Calculated properties

## Co₃NiPt [Cm, #8]
PBEsol+DMFT results
calculated band gap: 0.00 eV

## MnCoGa [I4mm], (110) surface, 8.3 Å film
HSE06 results
calculated band gap: 0.00 eV

## MgPt₂SnSr(100) surface [I4̄m2, #119], 8.7 Å thick layer
HSE06 results
calculated band gap: 0.00 eV

## Al₂Ga₃P₄Sb [Imm2, #44]
sX-LDA results
calculated band gap: 1.11 eV

## AuFeZn(001) surface [P4/nmm, #129], 9.5 Å thick layer
WC results
calculated band gap: 0.00 eV

## Ag₂Pt₃, thin (0001)-oriented layer, ~12 Å thick
HSE06 results
calculated band gap: 0.00 eV

## GaPd₂Sr₂(100) surface [Fdd2, #43], 10.1 Å thick layer
HSE06 results
calculated band gap: 0.00 eV

## SrGeH6 [R-3m]
PBEsol+D3 results
remark: doubtful: the gap is so narrow that the bands may be crossed or inverted
calculated band gap: 0.10 eV